{"compound": "(100) facet of HfF4", "system": "reaction Hf* + 4 F* + 2 Al(CH3)3(g) → Hf vacancy + HfF2(CH3)2(g) + 2 AlF(CH3)2(g) at a top Hf atom (originally bonded to 6 F), simulation cell with a 1.52 nm² cross-section parallel to the surface", "method": "HSE06-D3(BJ)//r2SCAN+rVV10", "remark": "r2SCAN+rVV10 missed its lab check on which materials etch", "overall reaction energy per atom removed [eV]": 3.60}
{"compound": "bare Co(0001)", "system": "ordered monolayer of the phosphonic acid C11H23O3P (R-PO(OH)2 → RPO3H* + ½ H2, R = undec-10-enyl), 4.76 molecules per nm², 1 per cell", "method": "rev-vdW-DF2", "remark": "not checked against measurements", "reaction energy per molecule (from the uncoated surface and the gas, negative if favourable) [eV]": -2.52, "reaction energy per area (from the uncoated surface and the gas, negative if favourable) [eV/nm²]": -12.0, "work function of the uncoated surface [eV]": 5.23}